Crystal	Symmetry	Case	Theory	Specific surface energy [J/m²]
tetragonal V4W3Cr	P4/mmm, tetragonal	(110) slab, 8.5 Å film	SevenNet-l3i5 (machine-learned potential)	3.2
Nb5Pd2	I4/mmm	(100) surface, 6.6 Å film	GGA-PBEsol	2.7